Within DFT-r2SCAN, Ba$_{2}$AgGa$_{2}$ in C2/m is found to have a reflectance (450 nm) of 38 %, a reflectance (550 nm) of 50 %, a reflectance (633 nm) of 55 % and a reflectance (650 nm) of 55 %.
Within DFT-r2SCAN, ScIr4Zn8 in I4/mmm is found to have a reflectance (450 nm) of 42 %, a reflectance (550 nm) of 36 %, a reflectance (633 nm) of 48 % and a reflectance (650 nm) of 52 %.
TaMnNi$_{2}$ in P4/mmm was studied in DFT-r2SCAN, where its reflectance (450 nm) equals 58 %, its reflectance (550 nm) equals 59 %, its reflectance (633 nm) equals 55 % and its reflectance (650 nm) equals 56 %.
Rh$_{6}$Ga$_{5}$Sn in Cmmm was studied in DFT-r2SCAN, where its reflectance (450 nm) equals 47 %, its reflectance (550 nm) equals 47 %, its reflectance (633 nm) equals 48 % and its reflectance (650 nm) equals 49 %.
MgAg2ZnAl in P3m1 was studied in DFT-r2SCAN, where its reflectance (450 nm) equals 59 %, its reflectance (550 nm) equals 56 %, its reflectance (633 nm) equals 46 % and its reflectance (650 nm) equals 44 %.
CsV$_{2}$TeO$_{8}$ in P$\bar{3}$ was studied in DFT-r2SCAN, where its reflectance (450 nm) equals 14 %, its reflectance (550 nm) equals 7 %, its reflectance (633 nm) equals 3 % and its reflectance (650 nm) equals 29 %.
WRe$_{3}$Be$_{8}$ in P3m1 was studied in DFT-r2SCAN, where its reflectance (450 nm) equals 51 %, its reflectance (550 nm) equals 58 %, its reflectance (633 nm) equals 55 % and its reflectance (650 nm) equals 55 %.
TbPdZn in P-62m was studied in DFT-r2SCAN, where its reflectance (450 nm) equals 46 %, its reflectance (550 nm) equals 48 %, its reflectance (633 nm) equals 59 % and its reflectance (650 nm) equals 60 %.